formula  symmetry  theory  result
N5 Nb1 Sr1 Zr2  P21/c  r2SCAN  energy above the convex hull of competing phases -36 meV atom⁻¹; cohesive energy per atom 6.40 eV per atom
(0001) Fe2 Ge1 Sc1 surface  P63/mmc  PBEsol  specific surface energy 1.4 J m⁻²